First-principles data

Within r2SCAN, HfZrFe (C2/m) (remark: With all its spins parallel, the crystal lies 8.3 meV per spin above this order in r2SCAN, which is far less than in the model. So its spins don't follow the model, and none of these values can be relied on) is found to have an average iron spin moment with its induced spin polarisation included of 0.90 μ_B.
Within r2SCAN shifted to the HSE06 gap, HoO6Rb3Tm2 (C2/m, No. 12) is found to have a RI (long-wavelength limit) of 1.82, an ε∞ of 3.32, a refractive index at 589 nm of 1.85, a Δn(λ → ∞) of 0.057, a birefringence at a wavelength of 589 nm of 0.060 and an Abbe number of 44.
Within r2SCAN, GaMg3Sn4Sr2 (P-4m2, No. 115) is found to have a wavelength of the reflectance dip of 560 nm and a reflectance at the local minimum of the reflection spectrum of 48 %.
Within r2SCAN, Ti4Co2Ga5 (P2/m) is found to have a modulus of rigidity of 79.8 GPa, a modulus of elasticity in tension of 198 GPa, a Poisson's ratio of 0.24, a density of 6.69 g cm⁻³, a bulk modulus of 128 GPa and a universal anisotropic index of 0.24.
Within r2SCAN shifted to the HSE06 gap, HgNa2O8S2 (C2/c, No. 15) is found to have a n(589 nm) at 8° from c of 1.64, a principal refractive index at 589 nm (axis close to the bc-plane normal) of 1.69 and a refractive index nb at 589 nm of 1.69.
Within r2SCAN+rVV10, C13H13AgN4O3S (P-1) is found to have an effective mass of holes in a direction inclined at 13° to [10−1] of 10 m_e and a hole band mass in a direction inclined at 25° to [100] of 42 m_e.
Cs2CuCl2F4 (I4/mmm) was studied in r2SCAN shifted to the HSE06 gap, where its n(E ⊥ c) at 589 nm equals 1.61 and its index of refraction for c-polarized light (589 nm) equals 2.27.
Within r2SCAN+rVV10, CaCl6Np (C2/m, No. 12) is found to have a calculated bandgap energy of 1.75 eV.
Within r2SCAN, Au5In4Al (P1) is found to have an electric field gradient Vzz at Al of 1.79 ×10²¹ V/m², an aluminum electric field gradient (EFG) asymmetry parameter of 0.86, a size of the Al NMR quadrupolar coupling CQ of 6.33 MHz and a frequency of the uppermost Al NQR line of 1.71 MHz.
Within r2SCAN+rVV10, AgCl8In2Tl (R-3, No. 148) is found to have a Bader partial charge averaged over Tl sites of 0.82 e, a Bader partial charge averaged over Ag sites of 0.65 e, a Bader partial charge averaged over In sites of 1.66 e and a Bader partial charge averaged over Cl sites of -0.60 e.
AsPt4Sn3Sr2 (P-4m2, No. 115) was studied in r2SCAN, where its abs. cross section per particle volume (small sphere in water, 400–700 nm) equals 30 μm²/μm³ and its abs. cross section per particle volume (small sphere in water, 700–1350 nm) equals 4.8 μm²/μm³.
Al3CaPd (P21/m, No. 11) was studied in r2SCAN, where its abs. cross section per particle volume (small sphere in water, 400–700 nm) equals 19 μm²/μm³ and its abs. cross section per particle volume (small sphere in water, 700–1350 nm) equals 5.1 μm²/μm³.